DFT results

Formula & Symmetry & System & Functional & Remark & DOS near E$_F$ (about ±0.2 eV) [states/eV per atom] \\
\hline
MoTaCN & P3m1, #156 & (11$\bar{2}$0) slab, film thickness 7.3 Å & DFT (PBE) & - & 0.411 \\
WNbO$_4$ & Cmmm, #65 & (010) slab, film thickness 14.1 Å & RPBE & - & 0.488 \\
Al$_4$Cu & Immm, #71 & - & DFT-LDA & - & 0.400 \\
HfNbO4 & Pmmn & (100) face, thickness t = 3.6 Å & r2SCAN+SOC & - & 0.189 \\
Zr$_3$CN & R$\bar{3}$, #148 & - & DFT (PBEsol) & - & 0.725 \\
RuO2 & P42/mnm & - & DFT (PBE) & - & 0.564 \\
Mo$_2$W$_3$Nb$_2$ & C2/m, #12 & (100) slab, film thickness 9.9 Å & DFT (PBEsol) & - & 0.750 \\
BeAlB & - & (110) film, about 9 Å thick, with Tl for the outermost Al & WC & doubtful & 0.333 \\